Computed values

BPSG (Si$_{28}$B$_{6}$P$_{4}$O$_{75}$ model, Si:B:P = 14:3:2), reaction Si-O + HF → Si-F + H-O of one molecule with one Si-O bond, at one 1.61 Å bond picked as typical, with the attacked Si bonded to 4 O, and the leaving O to 2 Si at an angle of 137° to the bond / PBE0-D3(BJ) on r2SCAN+rVV10 geometries (remark: the same calculation in r2SCAN+rVV10 missed its lab check on reaction energies; the glass is a bond-switching model) / reaction energy ΔE referenced to the isolated molecule and the bare glass, negative if favorable: -0.03 eV
the reaction Ir(MeCp)(cod)(g) + 28 HCOOH(g) → Ir(s) + 42 CO(g) + 47/2 H2(g) + 14 H2O(g), cod: 1,5-cyclooctadiene / ωB97M(2) with measured sublimation enthalpies (remark: the same calculation in ωB97M-V missed its lab check) / reaction enthalpy at 298 K: 26.41 eV
zinc-blende boron phosphide, Ge dopant on a P site, in the growth that favours it most, with chemical potentials relative to the elements of 0 eV for Ge and -0.7 eV for P / r2SCAN with HSE06 band edges (remark: not checked against measurements) / defect formation energy of the 0 charge state for E$_{F}$ at the valence band edge: 1.99 eV / defect formation energy of the -1 charge state for E$_{F}$ at the valence band edge: 2.24 eV / defect formation energy with E$_{F}$ halfway between the VBM and CBM: 1.26 eV
niobium trialuminide (I4/mmm), cleavage fracture on (110) planes, D022 structure, cut between atomic planes 1.35 Å apart, with Al outermost on one side and Nb and Al on the other / RPBE on rescaled r2SCAN geometries (remark: not checked against measurements; may be of another magnetic state) / Griffith work of fracture after relaxation in a 1×1 in-plane cell (both fracture surfaces together): 3.32 J/m² / rigid W$_{sep}$ (both faces together, unrelaxed): 3.91 J/m² / critical stress σ$_{c}$ for rigid cleavage, estimated at the r²SCAN peak-stress opening: 27.9 GPa
gas-phase dissociation RhCp(NH3)⁺ → Rh(NH3) + Cp⁺ / ωB97M-V//ωB97X-D3(BJ) (remark: not checked against measurements) / dissociation energy D_0: 5.87 eV
diamond (carbon), interstitial Pd diffusion, path: the lowest for long-range travel, charge 0 / r²SCAN (remark: this method missed its lab check) / migration volume ΔV$_{m}$ = ∂E$_{m}$/∂P: 0.1 Å3 / strain derivative of the migration barrier for biaxial strain in the (001) plane (tensile positive), minimum over orientations: -28 meV/% / maximum ∂E$_{m}$/∂ε$_{biax}$ over orientations, (001) plane, tensile strain positive: 15 meV/% / lower limit over orientations of the slope of hopping barrier versus tensile strain, uniaxial loading along [110]: -374 meV/% / largest (most positive) strain coefficient of the migration energy among orientations, under uniaxial tension along [110]: 376 meV/%
O-O dimer formed by self-trapped holes (peroxide, defect charge +2) in an amorphous oxide with cation ratio In:Ga:Zn = 5:1:3, charge +2, as a peroxide ion, with O bonded to Ga at 1.93 Å, Zn at 2.18 Å, and O bonded to Zn at 2.04 Å, Zn at 2.07 Å, Zn at 2.26 Å / r²SCAN (remark: a learned potential made the glass) / bond length d(O-O): 1.507 angstrom / highest defect-mode frequency in the harmonic, fixed-host approximation: 814 1/cm / mean QTAIM charge of those O atoms: -0.71 e
free-standing puckered SnSe ML with C at one Se site / HSE (remark: not checked against measurements) / formation energy when neutral (from graphite and solid Se): 4.68 eV
amorphous gallium-zinc oxide (2:1 Ga:Zn), H atom (neighbours Zn at 1.79 Å (which has 4 O), Zn at 1.93 Å (4 O); nearest O at 2.31 and 2.39 Å) with the most spin in its sphere at interstitial H (charge 0; as H on metal; nearest metals Zn at 1.8 Å, Zn at 1.9 Å, Zn at 2.8 Å, Zn at 3.1 Å and Ga at 3.3 Å) / LAK on r2SCAN geometries (remark: a learned potential made the glass; this form is never the stable one in HSE06) / s-orbital spin population in the atom's PAW sphere: 0.244 electrons
CH3CCHC(CH2)O adsorbed on Al/Co-terminated CoAl(110) / optB88-vdW//rev-vdW-DF2 (remark: the same calculation in rev-vdW-DF2 missed its lab check) / E$_{f}$ [CH$_{4}$(g)/H$_{2}$O(g)/H$_{2}$(g) reference]: 4.35 eV
ruthenium (P6$_{3}$/mmc), [0001] step on the (10$\bar{1}$0) surface, unreconstructed, terrace ending in a close pair of planes, one layer high, from the vicinal (3-1-20) surface with terraces 6.7 Å wide, second lowest-energy edge termination in PBEsol, whose least coordinated atom is Ru with 5 neighbours, for the Ru atom with 10 neighbours within 3.15 Å / GGA-PBEsol / outward displacement from the bulk position normal to the vicinal surface: 0.01 angstrom / mean signed deviation of bond lengths from their bulk values: -0.2 % / ε$_{d}$ − E$_{F}$ (occupied states only): -3.00 eV
Si$_{4}$O$_{5}$N$_{2}$/Si(001), Si dangling bond (backed by three Si, a model of the Pb1 centre) with N in place of the Si near the interface, 1.1 Å into the Si from interface 2 / HSE (remark: one site in one model; this method missed its lab check) / a$_{iso}$ (14N, atom with the most spin, q = +1): 20.2 MHz
GeS$_{2}$ in non-crystalline form, reaction S-S + HF → S-F + H-S of one molecule with one S-S bond, at one 2.05 Å bond picked as typical, with the attacked S bonded to 1 S and 1 Ge, and the leaving S to 2 S at an angle of 107° to the bond / r2SCAN+rVV10 (remark: this method missed its lab check on reaction energies; a learned potential made the glass) / Δ$_{r}$G at 25 °C and gas partial pressures of 1 bar each: 1.69 eV / Δ$_{r}$G at 400 °C and gas partial pressures of 1 bar each: 2.19 eV / Δ$_{r}$G at 900 °C and gas partial pressures of 1 bar each: 2.81 eV
HfSiO$_{4}$ in non-crystalline form, reaction Hf-O + H2O → Hf-OH + H-O of one molecule with one Hf-O bond, at one 2.01 Å bond picked for a low transition state, with the attacked Hf bonded to 6 O, and the leaving O to 1 Si and 1 Hf at an angle of 103° to the bond, at the transition state / r2SCAN+rVV10 (remark: a learned potential made the glass; other bonds change too; the attacked bond doesn't fully break) / imaginary vibrational frequency with the remaining glass atoms frozen: 316 1/cm / separation between the Hf under attack and the departing O: 2.20 angstrom / distance from the molecule-derived O to the attacked Hf site: 2.46 angstrom / O–H distance (O from the molecule, H the transferred atom): 1.16 angstrom / O(leaving)–H(transferred) distance: 1.28 angstrom
bare TiN(100), O atom (bonded to C, and to Ti of the surface; O-C 1.18 Å, O-surface Ti 2.25 Å; one of 2 alike) of intact adsorbed tricarbonyl(1,3-cyclohexadiene)ruthenium, coverage 0.86 per nm² / RPBE ΔSCF on r2SCAN+rVV10 geometries (remark: not checked against measurements) / core-level O 1s binding-energy shift (relative to O bonded to C in gaseous Ru(chd)(CO)3, after adding the adsorbate-free surface's work function): -3.17 eV
amorphous phase of In-Ga-Zn-O with 3:1:2 cation stoichiometry, O atom (bonded to 2 Ga and 1 Zn at 1.82 to 2.00 Å), defect-free, quenched sample 2 / r²SCAN (remark: such values missed their lab check; a learned potential made the glass) / oxygen-17 quadrupolar coupling C_Q: 5.50 MHz / EFG tensor asymmetry: 0.16
low quartz (silica), Cr dopant on a Si site, in the growth that favours it most, with chemical potentials relative to the elements of -4.49 eV for Cr and -6.86 eV for Si / r2SCAN with HSE06 band edges (remark: not checked against measurements) / defect formation energy of the +1 charge state for E$_{F}$ at the valence band edge: -0.73 eV / defect formation energy of the 0 charge state for E$_{F}$ at the valence band edge: 1.40 eV / defect formation energy of the -1 charge state for E$_{F}$ at the valence band edge: 6.49 eV / defect formation energy with E$_{F}$ halfway between the VBM and CBM: 1.40 eV
hydroxylated ($\bar{1}$11) surface of monoclinic HfO$_{2}$ with 2.3 terminal OH/nm² and 2.3 bridging OH/nm², band of the C-F stretch of CF bonded to C and two F (mixed with the skeletal bend at C bonded to C and three F; one mode per cell) at the reacting site after the step OH* + CF3COOH → O2CCF3* + H2O, 1.3 nm² cell / rev-vdW-DF2 (remark: the product may have lower forms) / mean bond distance of the stretching bonds: 1.348 angstrom
clean W(110), surface W atom (bonded to 10 W, and to F of the adsorbate; level with the adsorbate-free surface's top heavy atom; one of 2 alike) beside reacted hexafluorobutadiene (split into 3 × F (on W) and C4F3 (on W)), coverage 0.88 per nm² / PBEsol ΔSCF on r2SCAN+rVV10 geometries (remark: its lab check passed, but had no case like this; other products may be lower) / BE(W 4f7/2) relative to the Fermi edge with single-line experimental calibration: 31.37 eV / XPS chemical shift of W 4f7/2 from the substrate component: -0.03 eV
Nb1 Rh1 (Pmma) / HSE (remark: not checked against measurements; the lattice has imaginary phonons at 295 K in one or more functionals) / resistivity–mean free path product for transport along a, constant-λ approximation: 12.5 ×10⁻¹⁶ Ω m² / b-axis ρ₀λ figure of merit in the constant-mean-free-path approximation: 6.74 ×10⁻¹⁶ Ω m² / resistivity–mean free path product for transport along c, constant-λ approximation: 7.84 ×10⁻¹⁶ Ω m² / direction-averaged ρ₀λ product (constant mean free path approximation): 8.43 ×10⁻¹⁶ Ω m²
a 2-atom Pd cluster on Si(111), with one CH3 on each top Si atom, lowest heaped or upright form / r2SCAN+rVV10 (remark: an atom lies within the surface; a lower structure may have been missed; the heaped form may be barely stable, or a saddle) / shortest Pd-Pd distance in the cluster: 2.69 angstrom / distance to the nearest surface H atom: 2.02 angstrom / Bader charge transfer from the cluster to the support (positive when the cluster loses electrons): -0.26 e / net Hirshfeld spin moment of the cluster: 0.0 μ_B / cluster–support adhesion energy, E$_{adh}$ (gas-phase cluster fixed in the adsorbed geometry as reference, positive for binding): 2.44 eV
interstitial oxygen in amorphous indium gallium zinc oxide (In:Ga:Zn = 2:3:1), at a site where it rests at charge 0 as a peroxide ion, with O bonded to Ga at 1.94 Å, In at 2.25 Å, Ga at 2.29 Å, and O bonded to In at 2.21 Å, In at 2.35 Å / HISS (remark: a learned potential made the glass; not checked against measurements, and a related check on crystals missed; a single hole may be bound too weakly; one site in one model; a lower form of another sort isn't counted) / U_eff: -1.19 eV
gas-phase reaction CO → C + O / r2SCAN+rVV10//PBE0-D3(BJ) (remark: not checked against measurements) / heat of reaction, ΔH, at 298 K: 1062.3 kJ mol⁻¹
electron-induced loss of a singly charged fluorine cation from gas-phase SeOF leaving neutral SeO and 2 free electrons / r2SCAN-D4//ωB97X-D3(BJ) (remark: not checked against measurements) / thermodynamic energy threshold E$_{thr}$ at 0 K: 20.97 eV